Simulation summary

W, (110) surface slab, ca. 11 Å thick, outermost tungsten exchanged for gold by RPBE => computed band gap 0.00 eV
Ga8Se5TeS2, freestanding sheet by HSE06@PBE => computed band gap 2.54 eV